Simulation summary

Compound  Space group  System  Method  Remark  Result  experimental value
otherwise H-covered 4H-SiC(000-1) with bilayer steps  -  reaction SiCl3CH3(g) → SiCl2CH3* + Cl* (dissociative adsorption; SiCl2CH3 goes to the C atom and Cl to the Si atom) at an atom of a step's edge and a top atom bonded to it (bare Si and bare C), 2.62 nm² cell  r²SCAN+rVV10  -  zero-point correction to E_a from the adsorbed state 0.01 eV; zero-point vibrational energy (ZPVE) correction to the TS energy, relative to the separated reactants 0.03 eV; zero-point correction to E_ads before reaction 0.02 eV; zero-point vibrational energy (ZPVE) correction to the reaction energy of the product relative to the separated reactants 0.06 eV  -
gas-phase conversion of Zn(CH3)2 to Zn(CH3)I via protonolysis by HI with release of CH4  -  -  PBE0-D3(BJ)//ωB97X-D3(BJ)  the same calculation in ωB97M-V missed its lab check on activation energies  Δ‡H at 298 K (singlet PES, referenced to separated reactants) 14.4 kJ/mol  -
bare Ru(0001) slab  -  reaction Hf(NEtMe)4 → C12H31HfN4* + H* (by C-H scission; Hf(NEtMe)4 = tetrakis(ethylmethylamido)hafnium) at a full inhibitor layer of butanal (bound by butanal → C4H7O* + ½ H2; 3.8 per nm²), 1.57 nm² surface unit cell  r²SCAN+rVV10  an unconfirmed saddle; the inhibitors move aside, over an unknown barrier  C–H distance between the reacting atoms in the transition state 1.59 Å; H–Ru distance between the reacting atoms in the transition state 1.71 Å; C–Ru distance between the reacting atoms in the transition state 2.29 Å  -
aluminum nitride  -  aluminum-site tin (Sn(Al)), M_tot = 1 μ_B at q = 0, M_tot = 0 μ_B at q = -1  DD-r²SCAN  one charge is never the lowest (negative U); one vibration describes it poorly; such values missed their lab check  Huang–Rhys S of the final charge state 0 after a vertical transition at the geometry of charge state -1 33; effective phonon energy at charge 0, 0/-1 configuration coordinate 36 meV; Huang–Rhys S of the final charge state -1 after a vertical transition at the geometry of charge state 0 27; effective phonon energy at charge -1, 0/-1 configuration coordinate 50 meV; FWHM at 0 K of the luminescence from hole capture by a centre of charge -1 0.51 eV  -
a single Sb adatom on Cu(100)  -  -  r²SCAN+rVV10  -  nearest Cu neighbor distance in the transition-state geometry of the most favorable hop 2.42 Å; height above the topmost atom of the clean surface at the saddle point of the lowest-barrier hop 1.93 Å; Bader charge at the transition state of the lowest-barrier hop 0.02 e; abs(μ_spin) on the adatom (Hirshfeld, easiest-hop saddle) 0.00 Bohr magnetons  -
the aqueous cleavage of the Ge-Ge bond of Ge(GeH3)3-GeH3 (a cluster model of germanium) by F⁻  -  3 further explicit waters, etchant at 1 mol/L, direct path with no adduct  PBE0-D3(BJ)/SMD//B3LYP-D4  this method missed its lab check; in ωB97M-V/SMD it lies below a neighboring minimum, so is no barrier from that side  free energy of activation for step 1 (Ge-Ge bond rupture with Ge-F bond formation) relative to the separate reactants at 25 °C 156.1 kJ/mol  -
monoclinic ZrO2  P21/c  Al on Zr's site next to C on O's site, charge +3, at a 3-fold site of O, C1 symmetry, local vibrational mode: the 3rd highest of 3  PBEsol at r²SCAN's lattice  its lab check passed, but had no case like this; may lie within the host's longitudinal optical band  harmonic frequency 802 cm-1  -
bare Mo(110) slab  -  reaction MoO2Cl2 → MoO2Cl* + Cl* at a full inhibitor layer of 1-hexyne (bound by BuCCH → C6H9* + ½ H2; 5.9 per nm²), less one molecule per cell,, 1.54 nm² surface unit cell  r²SCAN+rVV10  not checked against measurements  reaction energy to the adsorbed products, relative to the separated reactants -3.12 eV  -
corundum (aluminum oxide)  -  aluminum-site arsenic (As(Al)), charge -1, spin 1/2, about C3 symmetry, nucleus: As with 3 O at 1.98 Å, part of the defect and with the most spin  r²SCAN on HSE06 geometries  the isotropic part lacks core polarization; in a test radical the isotropic part was over 25% off the all-electron value  ⁷⁵As isotropic hyperfine coupling constant a_iso -374 MHz; ⁷⁵As anisotropic hyperfine constant b (A∥ = a + 2b) 333 MHz  -
monoclinic hafnia  P2_1/c, no. 14  hafnium-site zirconium (Zr(Hf)), direction-averaged value for charge-neutral defects  PBEsol (partly with r²SCAN force constants) + T-matrix and Boltzmann transport  the same calculation in r2SCAN missed its lab check; the host's anharmonic force constants fit less well than usual  concentration of defects at which the phonon thermal conductivity at 300 K falls by 10% 3.5e+20 cm^-3  -
the hcp Ru(0001) / 7 atomic planes of bcc Ta(110) / hcp Ru(0001) junction  -  listed from the bottom up, matched at 11:9:11 surface cells, strained by up to 0.1%, each crystal's close-packed rows turned from the last one's by 5° then 5°  r2SCAN meta-GGA  an idealized interface  interface distance d_int between Ta and the top Ru 2.28 Å; smallest Ta–Ru nearest-neighbor distance at the interface with the upper Ru 2.57 Å  -
a-SiO2 (4.1 OH/nm²)  -  (benzene)(1,3-cyclohexadiene)ruthenium adsorbed on a full inhibitor layer of acetic acid (bound by AcOH + OH* → C2H3O2* + H2O; 3.4 per nm²), less one molecule per cell,, surface cell area 1.45 nm², p = 10 Pa  transition-state theory on rev-vdW-DF2//r²SCAN+rVV10  not checked against measurements; one patch of a glass that a learned potential made; the slab has a lower form; with estimated vibrations  log10 θ_eq of the intact molecule at 250 °C, neglecting reactions -8.3  -
amorphous InGaZnO4 generated with a cooling rate of 3 K/ps  -  Zn atom (bonded to 4 O; 3.93 Å from the defect) at an O vacancy (charge +2; the missing O was bonded to 3 In; nearest metals In at 2.2 Å, In at 2.3 Å, In at 2.4 Å, Zn at 2.8 Å and Ga at 3.4 Å)  r2SCAN meta-GGA  not checked against measurements; a learned potential made the glass; includes a lasting rearrangement of the glass; without the cell's charged background, about 0.2 eV higher per unit of positive charge; with the core hole its sign may differ  ΔE_B(Zn 1s, initial state) with respect to the pristine-film Zn average -0.17 eV; ΔE_B(Zn 1s, initial state) with respect to the same site in the defect-free cell 0.12 eV  -
polar orthorhombic (Pca21) HfO2 with Si on 6.25% of the cation sites  -  (001) film at -2% biaxial strain, one quasi-random Hf30Si2O64 cell, single domain, axis 1 the long one and 3 along the polarization as counted from fluorite  DFT-LDA  not checked against measurements  elastic stiffness C44 93 GPa; elastic stiffness C55 95 GPa; elastic stiffness C66 141 GPa  -
the reaction Sc(MeCp)3* + H* → Sc(MeCp)2* + MeCpH* on Al/Sc-terminated Al3Sc(111)  -  MeCpH: 1-methylcyclopentadiene  r²SCAN+rVV10//rev-vdW-DF2  the same calculation in rev-vdW-DF2 missed its lab check; the saddle is only one stage's, and another may be higher; DFT didn't follow the whole path  activation energy relative to the separately adsorbed reactants 1.41 eV  -
potassium hexaboride  Pm-3m, no. 221  -  r2SCAN meta-GGA  -  lattice constant a 4.211 Å  a = 4.233 Å (cubic)
bare rutile SnO2(110)  -  ordered monolayer of the thiol C18H38S (R-SH → RS* + H*, R = octadecyl, H* on a surface anion), 4.66 molecules/nm², 2 per cell  rev-vdW-DF2  not checked against measurements; sensitive to the slab's thickness; the slab's gap closes, so charge may pass between its sides  SAM formation energy per molecule vs the unfunctionalized surface and gas-phase precursor (negative if exothermic) -2.68 eV; ΔE_rxn per unit area (vs uncoated surface + gas, negative if exothermic) -12.5 eV/nm²  -
cleavage of the Si–N bond of the silicon nitride cluster model Si(NH2)2F-N(SiH3)2 by H3PO4 in aqueous solution  -  3 additional explicit water molecules, 1 M etchant, associative mechanism  ωB97M-V/C-PCM//B3LYP-D4  this method missed its lab check  Gibbs free energy of the reactant complex relative to the separated reactants at 25 °C 17.0 kJ/mol; ΔG‡(TS1) vs. separated reactants (Si–O formation, 25 °C) 26.3 kJ/mol; Gibbs energy change from the separated reactants to the first intermediate (adduct) at 25 °C -8.6 kJ/mol; Gibbs energy ΔG at 25 °C of transition state 2 (2 hydrogen transfers) referenced to infinitely separated reactants 18.1 kJ/mol; ΔG(IM2) relative to isolated reactants (adduct, T = 25 °C) -30.8 kJ/mol; Gibbs free energy of TS3 (Si-O bond formation) relative to the separated reactants at 25 °C -26.4 kJ/mol  -
SiI2 on the silicon-terminated PtSi(011) surface, Miller index referred to axes b < a < c  -  -  detailed balance with unit sticking on r²SCAN+rVV10//rev-vdW-DF2  the same calculation in rev-vdW-DF2 missed its lab check on binding energies  common logarithm of the desorption rate coefficient k_des in s⁻¹ at 200 °C -9.5; common logarithm of the desorption rate coefficient k_des in s⁻¹ at 300 °C -4.8; common logarithm of the desorption rate coefficient k_des in s⁻¹ at 400 °C -1.6  -
amorphous InZnO_x (In/Zn = 1/1)  -  O atom (bonded to 3 In and 1 Zn; 3.65 Å from the defect) at interstitial H (charge -1; as a hydroxyl; nearest metals Zn at 2.3 Å, In at 2.5 Å, In at 2.6 Å, In at 2.8 Å and In at 2.8 Å)  LAK on r²SCAN geometries  such values missed their lab check; a learned potential made the glass; metals trap two of the electrons, and in HSE06 such forms are almost never as stable as charge +1; includes a lasting rearrangement of the glass  ¹⁷O quadrupole coupling C_Q (eQV_zz/h) -0.98 MHz  -
Al-doped rutile TiO2 with 2 Al replacing Ti and 1 O vacancy per 8 formula units  -  (001) epilayer, +1% biaxial strain, most stable atomic arrangement identified, sp. gr. Cm  r²SCAN+rVV10  not checked against measurements  average Al–ligand bond length 1.879 Å; length of the shortest bond to any aluminum atom 1.780 Å; effective CN of Al atoms 5.4; largest deviation of Al from its ideal lattice site 0.29 Å; average Ti–ligand bond length 1.929 Å; length of the shortest bond to any titanium atom 1.746 Å  -
gaseous RhS⁻  -  triplet, anion of: rhodium monosulfide  ωB97X-D3(BJ)  -  distance between the rhodium and sulfur atoms 2.093 Å  -
gallium(III) nitride  -  gallium-site strontium (Sr(Ga)), M_tot = 2 μ_B at q = +1, M_tot = 1 μ_B at q = 0  r2SCAN meta-GGA  one charge would lose its carrier to a band; this method missed its lab check  (+/0) defect level above the top of the valence band -0.09 eV; (+/0) defect level below the bottom of the conduction band 2.46 eV  -
Mn in the Σ = 5 (210) symmetric tilt boundary of fcc Rh, tilt axis [001]  -  substitutional at Rh site, 3.1 solute atoms/nm²  PBEsol + Landauer transport  the same calculation in r2SCAN missed its lab check on pure metals' clean boundaries; what a magnetic solute adds depends strongly on the functional; may not be converged  change in specific resistance relative to the clean grain boundary 0.099 fΩ m²; RA product 0.417 fΩ m²; ⟨R⟩, average electron reflection probability 49.4 %; areal Landauer conductance 1.185 ×10¹⁵ S/m²  -
ferroelectric LiTaO3  R3c  interstitial Ti, with the pure elements as reservoirs  HSE06 hybrid DFT  a lower state may be missing; the guest may have taken a host atom's site; a hybrid suits this metal reservoir poorly; not checked against measurements  defect formation energy with E_F halfway between the VBM and CBM -5.75 eV; thermodynamically stable charge state at E_F = E_VBM + E_g/2 4 e; formation energy at the VBM for charge state +4 -16.72 eV; formation energy at the VBM for charge state +3 -13.05 eV; formation energy at the VBM for charge state +1 -3.34 eV; formation energy at the VBM for charge state 0 1.86 eV  -
aqueous-phase [Ni(CH3O3S)(H2O)5]+  -  octahedral, triplet, ligand bound by 1 sulfuryl O; ligand, in any protonation state: methanesulfonate  ωB97M-V/SMD//B3LYP-D4 with 12 explicit outer waters  -  total IAO charge on the outer water molecules 0.34 e  -
the gas-phase dissociative electron attachment e⁻ + AlMe(SiH3) → Al(SiH3)⁻ + CH3  -  -  CCSD(T)//ωB97X-D3(BJ)  not checked against measurements  reaction threshold energy from thermochemistry at 0 K 1.31 eV  -
silicon  -  aluminum–vacancy pair (Al(Si)–V(Si)), M_tot = 1 μ_B at q = 0, M_tot = 2 μ_B at q = -1  HSE06 + one-dimensional multiphonon theory  the spin is unsure; other routes probably dominate; such values missed their lab check badly, and real capture can be far faster  electron capture cross section by direct multiphonon emission at 300 K for the defect in charge state 0 2.1e-23 cm²; electron capture cross section by direct multiphonon emission at 450 K for the defect in charge state 0 4.1e-21 cm²; electron capture coefficient C_n at 300 K by direct multiphonon capture, initial charge state 0 4.4e-16 cm³/s; thermal activation energy of σ_n near 300 K, electron capture at q = 0 0.37 eV  -
gaseous CoCp(N2)  -  name: (cyclopentadienyl)(dinitrogen)cobalt  ωB97M-V//ωB97X-D3(BJ)  -  2S+1 (ground state) 3  -
cleavage of iodine from surface-bound SiICH3, with SiCH3 and I both staying adsorbed, on NbSi2(10-12) terminated by silicon  -  -  r²SCAN+rVV10//rev-vdW-DF2  the same calculation in rev-vdW-DF2 missed its lab check  activation energy (E_a) relative to the adsorbed reactant state 0.04 eV  -
otherwise hydrogen-terminated Ge(001) 2x1 surface  -  reaction GeH3* → GeH* + H2(g) (elimination from an adsorbed fragment; the group's H leaves with one of its own H atoms) at the two atoms of one dimer (Ge-GeH3 and Ge-H), surface cell area 2.56 nm²  transition-state theory on r²SCAN+rVV10  not checked against measurements; a higher saddle may lie on the way; the surface rearranged as it relaxed  decadic logarithm of the kinetic constant for passing over the barrier, k in s⁻¹, at 300 °C -1.4; decadic logarithm of the kinetic constant for passing over the barrier, k in s⁻¹, at 400 °C 0.8; decadic logarithm of the kinetic constant for passing over the barrier, k in s⁻¹, at 500 °C 2.4  -
tungsten  Pm-3n, no. 223  hydrogen interstitial (H(i)), other low-energy H position, CN = 4 (W), 1.75 Å to the nearest regular W lattice site  RPBE on rescaled r²SCAN geometries  not checked against measurements  E − E_ref (no ZPE, ref. = most stable site in r2SCAN, with H adjacent to 4 W) 0.08 eV  -